Computed values

yttrium monoaluminate [C2/m]; PBE; E_f -3.10 eV atom⁻¹; vs measured: YAlO3 (perovskite, Pnma): formation enthalpy -1813.4 kJ/mol, or -3.7589 eV/atom (298 K)
Cu₃GaO₃ [R32]; MACE-MPA-0 (machine-learned potential); E_f -0.59 eV atom⁻¹
Al₂Co₃Ta [Cm]; PET-OMat-S (machine-learned potential); E_f -0.24 eV atom⁻¹
BiO₆Pb₂Ti [Fm-3m]; SevenNet-0 (machine-learned potential); E_f -1.61 eV atom⁻¹
Al₂CuTi [P4/mmm]; PBEsol; E_f -0.40 eV atom⁻¹
T1-phase NaNbO3 [Cmcm]; MACE-MPA-0 (machine-learned potential); E_f -2.57 eV atom⁻¹; vs measured: NaNbO3 (rhombic, Pbcm): formation enthalpy -1325 kJ/mol, or -2.747 eV/atom (298 K)
Cu₂F₅Ni [C2/c]; PBE+U; E_f -1.85 eV atom⁻¹
zirconium(IV) silicate [P-4m2]; LAK (remark: doubtful: it includes the strain energy of another functional's geometry); E_f -2.78 eV atom⁻¹; vs measured: ZrSiO4 (phase not stated): formation enthalpy -2033 kJ/mol (298 K)
Ge11Sn [Cm]; RPBE (remark: doubtful: it includes the strain energy of another functional's geometry); E_f 0.03 eV atom⁻¹
AlAsIn₂Sb₂ [I-4m2]; PET-MAD-S 1.6 (machine-learned potential); E_f -0.28 eV atom⁻¹
AlBN2 [P3m1]; PBEsol; E_f -1.06 eV atom⁻¹
Al2NAs [Pm]; PBEsol; E_f -0.61 eV atom⁻¹
In2TeSe [P4/mmm]; PBEsol; E_f -0.15 eV atom⁻¹
AsI₂LuPb [P-6m2]; rVV10; E_f -0.60 eV atom⁻¹
NbO2 [I41/amd]; WC; E_f -2.74 eV atom⁻¹; vs measured: NbO2 (I41/a): formation enthalpy -799.3 kJ/mol, or -2.761 eV/atom (298 K)
Ti3SiGe4 [P-43m]; PBE (remark: doubtful: it includes the strain energy of another functional's geometry); E_f 0.44 eV atom⁻¹
WC-type NbN [P-6m2]; PET-MAD-S 1.6 (machine-learned potential); E_f -1.37 eV atom⁻¹; vs measured: NbN (phase not stated): formation enthalpy -237.7 kJ/mol (298 K)
Ca₂MgPdZn [Imm2]; PET-OMat-S (machine-learned potential); E_f -0.45 eV atom⁻¹
C₅W₃Zr₃ [Cm]; PBEsol; E_f -0.53 eV atom⁻¹
MnP-type nickel monosilicide [Pnma]; r2SCAN (remark: doubtful: it includes the strain energy of another functional's geometry); E_f -0.47 eV atom⁻¹; vs measured: formation enthalpy -85.3 kJ/mol, or -0.442 eV/atom (298 K)
molybdenum monophosphide [P6₃/mmc]; LDA (remark: doubtful: it includes the strain energy of another functional's geometry); E_f -0.74 eV atom⁻¹
CuO₁₁V₄ [Cm]; PBE+U; E_f -2.09 eV atom⁻¹
BrINa₆O₂ [P4/mmm]; PBE+D3(BJ); E_f -1.49 eV atom⁻¹
BeInN [P2₁/c]; PBE+D4 (remark: doubtful: it includes the strain energy of another functional's geometry); E_f -0.44 eV atom⁻¹